Task: estimate the r2SCAN+U result for monoclinic MgFeSnF$_{6}$ (space group #5).
Answer: mean Bader charge (Mg) 1.79 e, mean Bader charge (Fe) 1.59 e, mean Bader charge (Sn) 1.70 e and mean Bader charge (F) -0.85 e

Task: estimate the DFT (r2SCAN) result for BaCaLa2Ir (space group P4/mmm).
Answer: mean Bader charge (Ba) 0.58 e, mean Bader charge (Ca) 1.20 e, mean Bader charge (La) 0.44 e and mean Bader charge (Ir) -2.67 e